DFT results

formula & system & functional & mean density of states in a window of roughly ±0.2 eV centred on EF [states/eV per atom] & spin polarization near the Fermi level [%] & largest on-site spin moment [μ_B] \\
\hline
HfVSe2Te2 & sheet, on the lattice of HfTaSe2Te2 & rVV10 & 0.474 & 65.38 & 1.363 \\